{"compound": "silicon (100) surface in the 2×1 reconstruction with one hydrogen atom bonded to each dimer atom", "system": "C atom (in C4F5; bonded to 2 C and F) of reacted hexafluorobutadiene (split into C4F5 (on Si) and F (on Si)), coverage 0.85 × 10¹⁴ cm⁻²", "method": "HSE06 ΔSCF on r2SCAN+rVV10 geometries", "remark": "its lab check passed, but had no case like this; other products may be lower", "BE(C 1s) relative to E_vac of the surface prior to adsorption (single-line experimental calibration) [eV]": 292.21}
{"compound": "amorphous InGaZnO₄ cooled from the melt at 270 K/ps", "system": "O atom (bonded to 2 In and 1 Ga; to 3 In and 1 Ga without the defect; 2.30 Å from the defect) at an O vacancy (charge +2; the missing O was bonded to 2 In, 1 Ga and 1 Zn; nearest metals In at 2.3 Å, Zn at 2.5 Å, In at 3.0 Å, Ga at 3.3 Å and Ga at 3.4 Å)", "method": "DFT-r2SCAN", "remark": "such values missed their lab check; a learned potential made the glass; includes a lasting rearrangement of the glass", "¹⁷O quadrupole coupling constant (C_Q) [MHz]": -4.34, "EFG asymmetry parameter η": 0.86}
{"compound": "Sc-substituted polar orthorhombic HfO₂ with Sc on 12.5% of cation sites and 3.12% of the O sites vacant to compensate it", "system": "(001) thin film under +2% biaxial strain, one quasirandom Hf₂₈Sc₄O₆₂ supercell", "method": "DFT (LDA)", "remark": "not checked against measurements", "a [Å]": 5.257, "cell length b [Å]": 5.086, "unit-cell parameter c [Å]": 4.944}
{"compound": "oxidation of the Ge–H bond in the germanium cluster model GeH(GeH₃)₂-H by HO₂⁻ in water", "system": "no further explicit waters, etchant at 1 mol/L, one-step oxidation", "method": "ωB97M-V/SMD//B3LYP-D4", "remark": "this method missed its lab check; B3LYP-D4 and ωB97M-V disagree, so the saddle may be misplaced; probably too high, as this functional overestimates saddles with a long O-O bond; with so few waters the separated reactants lie too high, so the etchant seems too reactive; ωB97M-V's barriers for Ge and SiGe are far above those from measured etch rates", "ΔE‡_elec(gas) contribution to ΔG‡ (25 °C) [kJ/mol]": -3.3, "continuum solvation contribution to the Gibbs energy of activation at 25 °C [kJ/mol]": 93.6, "zero-point correction to the Gibbs free energy barrier at 25 °C [kJ/mol]": -9.2, "thermal enthalpy term in the activation free energy at 25 °C [kJ/mol]": 4.2, "−TΔS contribution to ΔG‡ at 25 °C [kJ/mol]": 28.4}
{"compound": "one germanium atom incorporated on the zirconium sublattice of ZrSi₂ at 1.1 Å below the silicon-terminated (021) face", "system": "axes c < a < b, Ge relaxes off the site", "method": "rev-vdW-DF2", "remark": "this method missed its lab check on pure metals; metastable, as a structure with a displaced host atom lies lower; reference state: metastable, as a structure with a displaced host atom lies lower", "segregation energy E_seg with respect to the same type of site at a depth of 4.6 Å (negative if this site is favoured) [eV]": -1.20}
{"compound": "isolated neutral Cd–Os atom pair", "system": "lowest-energy state found, with respect to the isolated atoms", "method": "scalar-relativistic MP2", "remark": "not checked against measurements; lacks spin-orbit coupling, which matters here", "interaction potential at an internuclear distance of 1.8 Å [eV]": 9.601, "interaction potential at an internuclear distance of 2 Å [eV]": 3.681, "interaction potential at an internuclear distance of 2.2 Å [eV]": 1.052, "interaction potential at an internuclear distance of 2.4 Å [eV]": 0.080, "interaction potential at an internuclear distance of 2.6 Å [eV]": -0.141}
{"compound": "acid hydrolysis of the Si–N bond of Si(OH)₂-NH in the Si(OH)₂NH(SiH₂NH)₂ ring (silicon nitride cluster model) with H₃O⁺ in aqueous solution", "system": "3 added explicit waters, c(etchant) = 1 mol/L, along the associative path", "method": "r2SCAN-D4/SMD//B3LYP-D4", "remark": "this method missed its lab check; the change with temperature is unreliable; ωB97M-V's Si-N barriers are far below those from measured etch rates", "log10 of the pseudo-first-order Eyring rate constant per bond in s⁻¹ at 80 °C and 1 mol/L etchant": 5.4, "log10 of the pseudo-first-order Eyring rate constant per bond in s⁻¹ at 160 °C and 1 mol/L etchant": 4.6}
{"compound": "monoclinic hafnium oxide", "space_group": "P2₁/c, no. 14", "system": "complex formed by La on the Hf site and an O monovacancy (La_Hf–V_O), charge 0, spin 1/2, on the O site with 3 Hf at a mean 2.08 Å, about C1 symmetry, nucleus: O with 4 Hf at 2.15 to 2.29 Å, 2.17 Å from the atom with the most spin", "method": "DFT-HSE06", "PAW-sphere p spin population of the atom [electrons]": 0.021}
{"compound": "amorphous Si3N4 with 4.3 NH2 and 4.3 NH per nm²", "system": "bis(ethylcyclopentadienyl)ruthenium adsorbed on a full inhibitor layer of pivalic acid (bound by tBuCOOH + NH2* → C5H9O2* + NH3; 3.4 per nm²), less one molecule per cell,, 1.16 nm² cell, gas at 10 Pa", "method": "transition-state theory on optB88-vdW//r2SCAN+rVV10", "remark": "not checked against measurements; one patch of a glass that a learned potential made; the slab has a lower form; with estimated vibrations", "log10 θeq of the intact molecule at 250 °C, neglecting reactions": -4.5}
{"compound": "m-zirconia", "system": "Si on the O site (Si_O), 4e Wyckoff site, 3 Zr + 1 O neighbours, mean distance 2.21 Å, chemical potentials set to the elemental phases", "method": "DFT-HSE06", "remark": "an unsure finite-size correction; not checked against measurements", "defect formation energy at mid-gap [eV]": 3.95, "equilibrium charge state for a mid-gap Fermi level [e]": 6, "defect formation energy at the valence band maximum (q = +6) [eV]": -11.85}
{"compound": "5-layer WSe₂ with AbA BcB AbA BaB AcA stacking", "system": "sites labeled bottom to top, uppercase for anions and lowercase for cations", "method": "r2SCAN+rVV10", "remark": "not checked against measurements", "difference in mean electrostatic potential at the atomic sites (layer 2 minus layer 1, counted from the bottom) [mV]": -38.7, "upward e⁻ transfer (layer 1 → layer 2) [×10¹² cm⁻²]": 1.35, "difference in mean electrostatic potential at the atomic sites (layer 3 minus layer 2, counted from the bottom) [mV]": 46.9, "upward e⁻ transfer (layer 2 → layer 3) [×10¹² cm⁻²]": -1.47, "difference in mean electrostatic potential at the atomic sites (layer 4 minus layer 3, counted from the bottom) [mV]": -0.2, "upward e⁻ transfer (layer 3 → layer 4) [×10¹² cm⁻²]": 0.00}
{"compound": "reaction of the F⁻ anion with Si(CH₃)(NH₂)₂–NHSiH₃ (model compound for SiCN) that cleaves the Si–N linkage in water", "system": "3 added explicit waters, c(etchant) = 1 mol/L, along the associative path", "method": "LC-ωPBE-D3(BJ)/SMD//B3LYP-D4", "remark": "this method missed its lab check; in ωB97M-V/SMD it lies below a neighboring minimum, so is no barrier from that side", "free energy of the third transition state (Si-N bond breaking) with respect to the isolated reactants at 25 °C [kJ/mol]": 82.1}
{"compound": "Cl_Ni at the Σ3 (111)[1-10] STGB in CsCl-type NiAl", "system": "solute coverage of one atom per 0.57 nm²", "method": "DFT-r2SCAN", "remark": "not checked against measurements", "impurity segregation energy at the most favourable site with respect to a substitutional lattice site in bulk NiAl (negative = exothermic) [eV]": -1.70}
{"compound": "methylated amorphous SiO₂ with 2.8 Si-CH₃/nm² and 1.4 OH/nm² (model of SiOCH)", "system": "reaction O-H* + Ru(C6H6)(chd) → O-Ru(C6H6)(chd·H)* (Ru(C6H6)(chd) = (benzene)(1,3-cyclohexadiene)ruthenium), 1.45 nm² supercell", "method": "rev-vdW-DF2//r2SCAN+rVV10", "remark": "r2SCAN+rVV10 missed its lab check on barriers; a lower path may exist; one patch of a glass that a learned potential made; the slab may have a lower form", "activation energy Ea referenced to the adsorbed state [eV]": 0.99, "saddle-point energy relative to the isolated reactants [eV]": 0.29}
{"compound": "gaseous Ir(C2H5)(MeCp)I", "method": "ωB97X-D3(BJ)", "magnitude of the dipole moment [D]": 5.84}
{"compound": "CCHCHCCHCC adsorbed on Mo(110)", "method": "optB88-vdW//rev-vdW-DF2", "remark": "the same calculation in rev-vdW-DF2 missed its lab check", "ΔE_form (ref. CH₄(g) and H₂(g)) [eV]": 5.88}
{"compound": "gaseous ZnCl(dmae)", "system": "name: chloro(2-dimethylaminoethoxo)zinc", "method": "B2GP-PLYP-D3(BJ)//ωB97X-D3(BJ)", "remark": "not checked against measurements", "vertical ionization potential [eV]": 9.31, "adiabatic IE with rearrangement upon ionization [eV]": 8.25, "electron affinity E(optimized neutral) − E(optimized anion) [eV]": 0.14, "vertical detachment energy of the anion [eV]": 1.47}
{"compound": "gaseous Si2Cl6⁺", "system": "doublet, cation of: hexachlorodisilane (HCDS)", "method": "ωB97X-D3(BJ)", "ZPE [eV]": 0.337, "harmonic wavenumber of the lowest-frequency vibration [cm^-1]": 33, "highest harmonic vibrational frequency [cm^-1]": 712}
{"compound": "aqueous cleavage of the Si-H bond of SiH-H on an edge of a ten-atom cage cut from silicon and capped with H, as on a (100) face (a cluster model of silicon) by HF2⁻", "system": "3 added explicit waters, c(etchant) = 1 mol/L, along the associative path", "method": "ωB97M-V/C-PCM//B3LYP-D4", "remark": "this method missed its lab check; the change with temperature is unreliable; a structure keeps a stray imaginary mode; the vibrations don't confirm a saddle; B3LYP-D4 and ωB97M-V disagree, so the saddle may be misplaced", "log10 of the pseudo-first-order Eyring rate constant per bond in s⁻¹ at 80 °C and 1 mol/L etchant": -3.7}
{"compound": "interstitial hydrogen in amorphous indium gallium zinc oxide (In:Ga:Zn = 1:1:2)", "system": "structure 1, 162 atoms per cell", "method": "DFT-HSE06", "remark": "a learned potential made the glass; not checked against measurements; the RPA puts such levels lower in energy", "position of the (+1/-1) defect level below the bottom of the conduction band (energetically most favourable site for each charge, hydride centres only at -1) [eV]": -0.83, "Ec − E(+1/-1), lowest-energy site for each charge state [eV]": -0.47}
{"compound": "isolated neutral Sc–Ta atom pair", "system": "lowest-energy state found, with respect to the isolated atoms", "method": "scalar-relativistic PBE0", "remark": "not checked against measurements", "interaction potential at an internuclear distance of 0.7 Å [eV]": 620.8, "interaction potential at an internuclear distance of 0.8 Å [eV]": 364.7, "interaction potential at an internuclear distance of 0.9 Å [eV]": 219.0}
{"compound": "the reaction Ru(EtCp)* + H* → Ru* + EtCpH* on Ru(10-15)", "system": "EtCpH: 1-ethylcyclopentadiene", "method": "rev-vdW-DF2", "remark": "the saddle is only one stage's, and another may be higher; DFT didn't follow the whole path", "d(Ru–C) at the transition state for the bond being cleaved [Å]": 3.12, "forming C-H bond distance at the TS [Å]": 1.57, "modulus of the imaginary harmonic frequency of the transition structure on a rigid slab [cm^-1]": 1137, "net adsorbate charge at the transition state from Bader analysis [e]": -0.29, "zero-point energy contribution to the forward activation barrier [eV]": -0.11}
{"compound": "gas-phase reaction IrCp(cod) → IrCp + cod", "system": "cod: 1,5-cyclooctadiene", "method": "r2SCAN-D4//PBE0-D3(BJ)", "remark": "not checked against measurements", "bond dissociation enthalpy, ΔH_298 [kJ/mol]": 494.7}
{"compound": "boron carbide", "space_group": "Cm, no. 8", "system": "P on the C site (P_C), substitutional site 2a, coordination number 6 with B ligands, mean bond length at the site 1.74 Å", "method": "DD-RSH-CAM", "remark": "a charge may not be stable; this method missed its lab check", "(3-/-) defect level above the top of the valence band [eV]": 3.99, "(3-/-) defect level below the bottom of the conduction band [eV]": 0.02}